Simulation summary

With r²SCAN, we obtain for an extra Ru atom in amorphous Y2O3 (charge 0, mean over cells) (remark: a learned potential made the glass) a Bader charge of ruthenium (Ru) at the saddle point of the diffusion hop of 0.12 e, a total magnetic moment at the transition state of migration of 0.0 Bohr magnetons, a shortest interatomic distance to Ru at the migration transition state of 2.15 Å and a distortion energy of the amorphous matrix at the saddle point for migration of 0.85 eV. Calculations on interstitial Ru in amorphous La<sub>2</sub>Hf<sub>2</sub>O<sub>7</sub> (charge 0, mean over cells) with r²SCAN (remark: a learned potential made the glass) yield a Bader charge of Ru in the initial-state minimum before the hop of 0.15 e, a total spin magnetic moment at the initial NEB endpoint of 0.0 Bohr magnetons, a shortest interatomic distance to Ru in the initial state of migration of 2.11 Å and an elastic strain energy of the glass network at the start of migration of 1.04 eV. With r²SCAN, we obtain for Ru_Nb at the unstable stacking fault along the 1/2[1-11] slip path on (110) in Nb (Im-3m, cubic) a Bader charge on Ru at the site closest to the fault plane of -1.48 e, a d<sub>NN</sub>(Ru), site closest to fault plane of 2.663 Å, a QTAIM charge of Ru at a site remote from the fault of -1.48 e, a shortest interatomic distance to Ru at a site far from the fault of 2.797 Å and a relaxation volume at a bulk-like site far from the fault plane of -5.7 Å³. Calculations on a surface Ru atom (bonded to O and 9 Ru, and to Br of the adsorbate; 1.1 Å below the adsorbate-free surface's top heavy atom; one of 3 alike) beside reacted TiBr4 (split into Br3Ti (on O and Ru) and Br (on Ru)) on Ru(0001)-(2×2) with 0.25 ML of O in hcp sites (coverage 0.99 per nm²) with r2SCAN on r2SCAN+rVV10 geometries (remark: other products may be lower) yield a net Bader charge of the ruthenium atom in the ground state of 0.31 e, a Bader charge on Ru in the core-hole state, including the charge of the hole of -0.01 e and a difference between the highest and lowest initial-state Ru 3d5/2 shifts of like atoms of 0.18 eV. Calculations on a Ru atom (bonded to 5 C, and to 2 W of the surface) of intact adsorbed tricarbonyl(1,3-cyclohexadiene)ruthenium on bare W(110) slab (coverage 0.88 per nm²) with r2SCAN on r2SCAN+rVV10 geometries (remark: partly dissociated, with a bond stretched by over 18%) yield a net Bader charge of the ruthenium atom in the ground state of 0.40 e, a Bader charge on Ru in the core-hole state, including the charge of the hole of 0.04 e and a screening electrons gained by the adsorbate with the core hole (Bader count, which overstates charge transfer) of 1.02. Calculations on interstitial Ru diffusion in Ni<sub>2</sub>Si (Pnma, orthorhombic) (axes b < a < c) with r²SCAN yield a Q<sub>Bader</sub>(Ru), lowest-energy state of -0.47 e, a local magnetic moment on Ru in the most stable configuration of 0 Bohr magnetons, a relaxation volume Ω<sub>rel</sub> of the lowest-energy state of 21.4 Å³, a minimum Ru-Si distance in the ground state of 2.37 Å and a minimum Ru-Ni distance in the ground state of 2.64 Å. Calculations on an extra Ru atom in amorphous TiSi2O6 (charge +2, mean over cells) with r²SCAN (remark: a learned potential made the glass) yield a Bader charge of Ru in the initial-state minimum before the hop of 1.30 e, a total spin magnetic moment at the initial NEB endpoint of 1 Bohr magnetons, a shortest interatomic distance to Ru in the initial state of migration of 1.96 Å and an elastic strain energy of the glass network at the start of migration of 3.15 eV.